Computed values

Task: estimate the GGA-PBEsol result for a neutral B interstitial in L10 FeNi (32-atom host supercell).
Answer: maximum host-atom displacement Δr_max 0.143 Å

Task: estimate the r²SCAN result for a neutral vacancy on the O sublattice (next to 2 Al) in AlScO₃ [R32] (40-atom host supercell).
Answer: maximum host-atom displacement Δr_max 0.035 Å

Task: estimate the GGA-PBEsol result for a neutral O interstitial in MAX-phase GaTi₂C (32-atom host supercell).
Answer: maximum host-atom displacement Δr_max 0.463 Å

Task: estimate the GGA-PBEsol result for a neutral N interstitial in Nb4CN2 [I-4m2] (35-atom cell).
Answer: maximum host-atom displacement Δr_max 0.040 Å

Task: estimate the GGA-PBE result for a neutral H interstitial in SiGe [R-3m] (52-atom cell).
Answer: maximum host-atom displacement Δr_max 0.450 Å

Task: estimate the GGA-PBE result for the neutral N self-interstitial in RuWN₂ [P3m1] (32-atom host supercell).
Answer: maximum host-atom displacement Δr_max 0.502 Å

Task: estimate the PBE+D3(BJ) result for the neutral Te self-interstitial in Mo₂Se₃Te [P3m1] (24-atom host supercell).
Answer: maximum host-atom displacement Δr_max 2.824 Å

Q: What does GGA-PBE give for a neutral vacancy on the B sublattice (site 1 of 4) in Ni₂CoB₃ [Amm2] (36-atom host supercell)?
A: The maximum host-atom displacement Δr_max is 0.097 Å.

Task: estimate the GGA-PBE result for a neutral F interstitial in MgF2 [Imma] (24-atom cell).
Answer: maximum host-atom displacement Δr_max 0.939 Å

Q: What does r²SCAN give for a neutral Cu interstitial in Cu2HfP2 [P-3m1] (30-atom cell)?
A: The maximum host-atom displacement Δr_max is 0.106 Å.

Task: estimate the GGA-PBE result for the neutral Se self-interstitial in TiSe [Pnma] (32-atom host supercell).
Answer: maximum host-atom displacement Δr_max 1.957 Å

Task: estimate the GGA-PBE result for a neutral C interstitial in AlZr₂ [I4/mcm] (24-atom host supercell).
Answer: maximum host-atom displacement Δr_max 0.263 Å